Calculated properties

Crystal & Symmetry & System & Method & Remark & Result \\
\hline
Al2GaB3N3P3 & P31m & (10-10) surface, 14.3 Å film & PBE & - & mean distance to the nearest neighbour 1.742 Å; distance between the film's outermost nuclei 13.24 Å; shortest distance between two atoms 1.411 Å \\
GaAl3N4 & Cm & (010) surface, 6.3 Å film & PBE & - & mean distance to the nearest neighbour 1.839 Å; distance between the film's outermost nuclei 4.812 Å; shortest distance between two atoms 1.794 Å \\
HfZr2Se6 & R-3 & two-dimensional crystal, 4L & r²SCAN+D3(BJ) & - & mean distance to the nearest neighbour 2.673 Å; height between the outermost atoms 21.71 Å; mean spacing of the layers 6.193 Å \\
vanadium disilicide (VSi2) & Fddd & (001) slab, film thickness 6.2 Å & LDA & - & mean distance to the nearest neighbour 2.452 Å; distance between the film's outermost nuclei 4.306 Å; shortest distance between two atoms 2.401 Å \\
BeNi3Al2 (010) & Cmmm & film thickness 18.0 Å & PBE & - & mean distance to the nearest neighbour 2.356 Å; distance between the film's outermost nuclei 16.20 Å; shortest distance between two atoms 2.239 Å \\
GaAlNP (11-20) & P3m1 & film thickness 5.2 Å & PBE & - & mean distance to the nearest neighbour 2.000 Å; distance between the film's outermost nuclei 4.375 Å; shortest distance between two atoms 1.832 Å \\
VNi2 & - & (001)-oriented film, ~8 Å thick, outermost Ni replaced by Ag & PBEsol & - & mean distance to the nearest neighbour 2.457 Å; height between the outermost atoms 7.129 Å; distance from a replaced site to the nearest atom of the rest of the film 2.773 Å \\
Cd2ZnS2Se (100) & I-4m2 & film thickness 8.1 Å & PBEsol & - & mean distance to the nearest neighbour 2.407 Å; distance between the film's outermost nuclei 6.664 Å; shortest distance between two atoms 2.281 Å \\
ScNbSi4 (110) & F222 & film thickness 4.2 Å & PBEsol & - & mean distance to the nearest neighbour 2.511 Å; distance between the film's outermost nuclei 2.576 Å; shortest distance between two atoms 2.427 Å \\
W2MoS3Se3 & Cm & two-dimensional crystal, 2L & r²SCAN+D3(BJ) & - & mean distance to the nearest neighbour 2.441 Å; height between the outermost atoms 9.840 Å; mean spacing of the layers 6.433 Å \\
TiMoN (110) & I4_1md & film thickness 4.4 Å & PBEsol & - & mean distance to the nearest neighbour 1.949 Å; distance between the film's outermost nuclei 2.961 Å; shortest distance between two atoms 1.874 Å \\
Na2LiCo3O6 (100) & C2/m & film thickness 18.9 Å & PBE & - & mean distance to the nearest neighbour 1.992 Å; distance between the film's outermost nuclei 17.24 Å; shortest distance between two atoms 1.842 Å \\
δ1-molybdenum mononitride (11-20) & - & film thickness 4.3 Å & PBEsol & - & mean distance to the nearest neighbour 2.073 Å; distance between the film's outermost nuclei 2.682 Å; shortest distance between two atoms 2.045 Å \\
In2PSb & R3m & (11-20) surface, 4.4 Å film & PBEsol & - & mean distance to the nearest neighbour 2.570 Å; distance between the film's outermost nuclei 3.164 Å; shortest distance between two atoms 2.491 Å \\
TiIrSi2 (001) & P2_1/m & film thickness 6.0 Å & r2SCAN & - & mean distance to the nearest neighbour 2.392 Å; distance between the film's outermost nuclei 5.281 Å; shortest distance between two atoms 2.348 Å \\
PbSnO2 & P4/nmm & sheet, 3 layers & PBE+D3(BJ) & - & mean distance to the nearest neighbour 2.277 Å; mean spacing of the layers 4.947 Å \\
Ti2CN (10-10) & P-3m1 & film thickness 5.2 Å & PBE & - & mean distance to the nearest neighbour 2.053 Å; distance between the film's outermost nuclei 3.719 Å; shortest distance between two atoms 2.026 Å \\
CrSiTeS2 & - & sheet & PBE & not the ground state & mean distance to the nearest neighbour 2.295 Å; height between the outermost atoms 3.824 Å; lattice constant a 6.168 Å; lattice constant b 10.82 Å; mean distance from Te to its 3 nearest neighbours 2.693 Å; mean distance from S to its 3 nearest neighbours 2.371 Å \\
cubic strontium difluoride (111) & - & film thickness 16.6 Å & PBEsol & - & mean distance to the nearest neighbour 2.485 Å; distance between the film's outermost nuclei 14.95 Å; shortest distance between two atoms 2.474 Å \\
zirconium(III) nitride (ZrN) & - & (10-10)-oriented film, ~8 Å thick, outermost N replaced by P & PBEsol & - & mean distance to the nearest neighbour 2.316 Å; height between the outermost atoms 8.409 Å; distance from a replaced site to the nearest atom of the rest of the film 2.597 Å \\
PtPdSi2 (010) & Pmc2_1 & film thickness 12.2 Å & PBE & - & mean distance to the nearest neighbour 2.417 Å; distance between the film's outermost nuclei 10.93 Å; shortest distance between two atoms 2.380 Å \\
In2BiTe3 (10-10) & P-3m1 & film thickness 7.7 Å & PBEsol & - & mean distance to the nearest neighbour 2.993 Å; distance between the film's outermost nuclei 6.201 Å; shortest distance between two atoms 2.966 Å \\
ZrWSi (010) & Ima2 & film thickness 9.4 Å & PBEsol & - & mean distance to the nearest neighbour 2.561 Å; distance between the film's outermost nuclei 8.038 Å; shortest distance between two atoms 2.371 Å \\
NbNiSi (110) & F-43m & film thickness 7.9 Å & PBEsol & - & mean distance to the nearest neighbour 2.369 Å; distance between the film's outermost nuclei 6.142 Å; shortest distance between two atoms 2.300 Å \\